DFT results

[r2SCAN+D3(BJ)] Sr3Ga3Ge2SbO14 (P321), +1.5% biaxial strain in the (0001) plane (remark: without LO-TO splitting): highest optical phonon frequency at Γ = 828 cm⁻¹
[GFN1-xTB (tight binding)] Ge7C (Cm) (remark: without LO-TO splitting): highest optical phonon frequency at Γ = 464 cm⁻¹
[DFT (PBEsol)] Rb2PbF2Cl2 (I4/mmm), on the lattice of Cs2PbF2Cl2 (remark: without LO-TO splitting): highest optical phonon frequency at Γ = 184 cm⁻¹
[CHGNet 0.3.0+D3(BJ) (machine-learned potential)] Pb2CdI6 (P-31m), at 1.5 GPa (remark: doubtful: it relaxed to a cell whose proportions differ from the given one's by over 8%; without LO-TO splitting): highest optical phonon frequency at Γ = 117 cm⁻¹